Sr₂PdAuIn₄ (space group Amm2) was studied in r²SCAN, where its average net Bader charge per Sr atom equals 1.37 e, its average net Bader charge per Pd atom equals -1.07 e, its average net Bader charge per Au atom equals -1.31 e and its average net Bader charge per In atom equals -0.09 e.
MnNi₁₄Ga (space group Amm2) was studied in r²SCAN, where its average net Bader charge per Mn atom equals 0.63 e, its average net Bader charge per Ni atom equals -0.06 e and its average net Bader charge per Ga atom equals 0.28 e.
Li6NiBr8 (space group Fm-3m) was studied in r2SCAN+U, where its average net Bader charge per Li atom equals 0.91 e, its average net Bader charge per Ni atom equals 1.03 e and its average net Bader charge per Br atom equals -0.81 e.
Ba₃Rh₂In₃ (space group Cmcm) was studied in r²SCAN, where its average net Bader charge per Ba atom equals 1.13 e, its average net Bader charge per Rh atom equals -1.20 e and its average net Bader charge per In atom equals -0.33 e.
MgTiCu₂ (space group P4/mmm) was studied in r²SCAN, where its average net Bader charge per Mg atom equals 1.55 e, its average net Bader charge per Ti atom equals 1.29 e and its average net Bader charge per Cu atom equals -1.42 e.
Within r²SCAN, Nd₂Rh₃Ge₅ (space group Ibam) is found to have an average net Bader charge per Nd atom of 1.59 e, an average net Bader charge per Rh atom of -0.82 e and an average net Bader charge per Ge atom of -0.14 e.
Within r2SCAN+U, Li₆CuCl₈ (space group I4/mmm) is found to have an average net Bader charge per Li atom of 0.91 e, an average net Bader charge per Cu atom of 1.03 e and an average net Bader charge per Cl atom of -0.81 e.
Within r2SCAN+rVV10, La₂YSe₃ (space group Fddd) is found to have an average net Bader charge per La atom of 1.48 e, an average net Bader charge per Y atom of 1.76 e and an average net Bader charge per Se atom of -1.57 e.
NaBi3O2(PO4)2 (space group P1) was studied in r²SCAN, where its average net Bader charge per Na atom equals 0.89 e, its average net Bader charge per Bi atom equals 2.05 e, its average net Bader charge per P atom equals 3.86 e and its average net Bader charge per O atom equals -1.48 e.
Within r2SCAN+rVV10, C₁₀H₉ClCuN₂O₅ (space group C2/m) is found to have an average net Bader charge per N atom of -1.32 e, an average net Bader charge per H atom of 0.16 e, an average net Bader charge per Cu atom of 1.19 e, an average net Bader charge per C atom of 0.21 e, an average net Bader charge per O atom of -1.07 e and an average net Bader charge per Cl atom of 3.29 e.
Within r²SCAN, Pd₈As₂Te (space group C2/m) is found to have an average net Bader charge per Pd atom of -0.08 e, an average net Bader charge per As atom of 0.17 e and an average net Bader charge per Te atom of 0.27 e.
Within r²SCAN, Ca₂RhAu₃Ge₄ (space group P4̄m2) is found to have an average net Bader charge per Ca atom of 1.46 e, an average net Bader charge per Rh atom of -0.55 e, an average net Bader charge per Au atom of -0.95 e and an average net Bader charge per Ge atom of 0.12 e.
AuSc₆Se₅ (space group C2/m) was studied in r²SCAN, where its average net Bader charge per Au atom equals -2.26 e, its average net Bader charge per Sc atom equals 1.62 e and its average net Bader charge per Se atom equals -1.50 e.
Within r2SCAN+rVV10, C₂₂H₂₀N₄O₆ (space group P1̄) is found to have an average net Bader charge per C atom of 0.41 e, an average net Bader charge per H atom of 0.18 e, an average net Bader charge per O atom of -1.25 e and an average net Bader charge per N atom of -1.32 e.
NbRuB (space group Pmma) was studied in r²SCAN, where its average net Bader charge per Nb atom equals 1.41 e, its average net Bader charge per Ru atom equals -0.57 e and its average net Bader charge per B atom equals -0.84 e.
Ni2Cu5Ga (space group Pbam) was studied in r²SCAN, where its average net Bader charge per Ni atom equals -0.13 e, its average net Bader charge per Cu atom equals -0.02 e and its average net Bader charge per Ga atom equals 0.34 e.